DFT results

| Compound | System | Method | Remark | log10(r_net / s⁻¹) per site at 150 °C, competing reactions neglected | log10(r_net / s⁻¹) per site at 250 °C, competing reactions neglected | log10(r_net / s⁻¹) per site at 350 °C, competing reactions neglected |
|---|---|---|---|---|---|---|
| clean (100) surface of TiN | reaction [CH3S]* + Ru(tmm)(CO)3 → [CH3S]Ru(tmm)(CO)2* + CO (Ru(tmm)(CO)3 = tricarbonyl(trimethylenemethane)ruthenium) at a full inhibitor layer of methanethiol (bound by MeSH → CH3S* + ½ H2; 6.2 per nm²), less one molecule per cell,, 1.78 nm² cell, gas at 10 Pa | transition-state theory on optB88-vdW//r²SCAN+rVV10 | not checked against measurements; an unconfirmed saddle; with estimated vibrations | -18.1 | -15.1 | -13.0 |